{"formula": "Ge₄Te₃Se", "case": "sheet", "xc": "vdW-DF-cx", "electron affinity [eV]": 3.52}
{"formula": "SnGe3", "sg": "C2/m", "case": "(001) surface, 14.3 Å film, hydrogen-capped", "xc": "GGA-PBEsol", "electron affinity [eV]": 4.20}
{"formula": "HfZrS₆", "sg": "No. 6", "case": "sheet, 2-layer", "xc": "PBE+D3(BJ)", "remark": "doubtful", "electron affinity [eV]": 5.03}
{"formula": "(010)-oriented thortveitite-type Mn₂V₂O₇ surface", "case": "8.5 Å slab", "xc": "DFT-LDA", "electron affinity [eV]": 4.99, "experiment": "Mn2V2O7 (phase not stated): electron affinity = 3.9 eV (film, n-type, undoped, UPS and optical gap)"}
{"formula": "MnBi₂Te₄", "sg": "No. 166", "case": "sheet, 1-layer slab", "xc": "optB88-vdW", "electron affinity [eV]": 4.01}
{"formula": "ZrO2", "sg": "P42/nmc", "case": "(100) surface, 5.4 Å film", "xc": "HSE03", "electron affinity [eV]": 1.90, "experiment": "ZrO2 (phase not stated): electron affinity = 2.5 eV"}
{"formula": "BN", "sg": "No. 42", "case": "sheet, 2-layer", "xc": "GGA-PBE", "electron affinity [eV]": 1.61, "experiment": "BN (cubic, F-43m): electron affinity = -0.3 eV"}
{"formula": "(010)-oriented monoclinic Ga₂Se₃ surface", "case": "5.8 Å slab", "xc": "GGA-PBE", "electron affinity [eV]": 4.06}
{"formula": "(112̄0)-oriented GaBP₂ surface", "sg": "No. 156", "case": "7.0 Å slab", "xc": "SCAN", "electron affinity [eV]": 4.24}
{"formula": "Si₃N₄", "case": "(0001) film, thickness ≈ 7 Å", "xc": "HSE06@PBE", "electron affinity [eV]": 3.34}
{"formula": "(112̄0)-oriented In₂Al₃As₄Sb surface", "sg": "No. 160", "case": "4.2 Å slab", "xc": "DFT-LDA", "electron affinity [eV]": 3.76}
{"formula": "(100)-oriented MgHg₄S₅ surface", "sg": "No. 119", "case": "4.1 Å slab", "xc": "GGA-PBEsol", "electron affinity [eV]": 4.28}
{"formula": "(0001)-oriented In₂S₃ surface", "sg": "No. 167", "case": "11.7 Å slab", "xc": "PBE0@PBE", "electron affinity [eV]": 5.39}
{"formula": "(112̄0)-oriented Al₂CS surface", "sg": "No. 160", "case": "8.7 Å slab", "xc": "r²SCAN", "electron affinity [eV]": 3.76}
{"formula": "(112̄0)-oriented In₂Ga₂AlAs₅ surface", "sg": "No. 160", "case": "6.2 Å slab", "xc": "GGA-PBEsol", "electron affinity [eV]": 4.77}
{"formula": "Ga4AlP5", "case": "(100) film, about 9 Å thick ({310} on the underlying cubic axes), with In for the outermost Ga", "xc": "PBE0@PBE", "electron affinity [eV]": 2.65}
{"formula": "InGaSeTe", "sg": "R3m", "case": "sheet, 3 layers", "xc": "r²SCAN", "remark": "doubtful", "electron affinity [eV]": 4.83}
{"formula": "(110)-oriented CsRbPt₃S₄ surface", "sg": "No. 42", "case": "5.5 Å slab", "xc": "GGA-PBEsol", "electron affinity [eV]": 3.17}
{"formula": "(112̄0)-oriented InAl₂AsSb₂ surface", "sg": "No. 156", "case": "4.4 Å slab", "xc": "r²SCAN", "electron affinity [eV]": 3.64}
{"formula": "HfSSe", "sg": "P-3m1", "case": "sheet, 2 layers", "xc": "GGA-PBEsol", "electron affinity [eV]": 5.24}
{"formula": "(100)-oriented matlockite-type BaFCl surface", "case": "8.7 Å slab", "xc": "GGA-PBE", "electron affinity [eV]": 1.18}
{"formula": "Sb₂S₃", "sg": "No. 166", "case": "sheet, 3-layer", "xc": "r2SCAN+rVV10", "electron affinity [eV]": 5.11}
{"formula": "InAs", "case": "(110) film, about 9 Å thick, with P for the outermost As", "xc": "HSE06@PBE", "remark": "doubtful: the k-mesh, or the interpolation on it, may be too coarse", "electron affinity [eV]": 4.14}
{"formula": "(100)-oriented Lu₄S₅O surface", "sg": "No. 5", "case": "9.8 Å slab", "xc": "GGA-PBEsol", "electron affinity [eV]": 3.19}
{"formula": "MoSSe", "sg": "No. 156", "case": "sheet, 2-layer", "xc": "r2SCAN+D3(BJ)", "electron affinity [eV]": 4.59}
{"formula": "(112̄0)-oriented CsCd₄P₃ surface", "sg": "No. 166", "case": "4.3 Å slab", "xc": "r²SCAN", "electron affinity [eV]": 1.99}
{"formula": "(112̄0)-oriented Zn₂PI surface", "sg": "No. 160", "case": "4.0 Å slab", "xc": "GGA-PBEsol", "electron affinity [eV]": 3.28}
{"formula": "GeTe", "sg": "Ibam", "case": "sheet, 2 layers", "xc": "DFT-LDA", "electron affinity [eV]": 4.88, "experiment": "GeTe (R3m): electron affinity = 4.2 eV (2e+20 carriers per cm³, from Al-Al2O3-GeTe junction, tunnelling)"}
{"formula": "Sn₃S₂Se₄", "sg": "No. 12", "case": "sheet, 2-layer", "xc": "r2SCAN+D3(BJ)", "electron affinity [eV]": 5.23}
{"formula": "HfZrO₄", "case": "(010) film, roughly 10 angstroms thick, using the ordered phase's crystallographic axes, outermost oxygen atoms replaced by selenium", "xc": "r²SCAN", "electron affinity [eV]": 4.54}
{"formula": "SiS₂", "case": "sheet", "xc": "GGA-PBE", "electron affinity [eV]": 3.17}
{"formula": "(112̄0)-oriented GaAl₃AsSb₃ surface", "sg": "No. 160", "case": "6.5 Å slab", "xc": "DFT-LDA", "electron affinity [eV]": 4.88}